compound  symmetry  case  theory  density of states N(E) averaged over approximately E_F ± 0.2 eV [states/eV per atom]
rhombohedral Nb4ZrN5  R-3m  at 6 GPa  DFT (PBEsol)  0.417